We ran PBEsol on TaSbO5 [I4mm] (under 2 GPa) and found that its electron effective mass is 0.97 m_e.